First-principles data

PBE+SOC predicts that a sheet of SnSSe has a computed energy gap of 0.83 eV. DFT (PBEsol) gives tetragonal SnTiSr<sub>2</sub>O<sub>6</sub> (space group P4/mmm) (at 5 GPa) (remark: doubtful) a m<sub>h</sub>* (harmonic average over directions) of 1.058 m₀.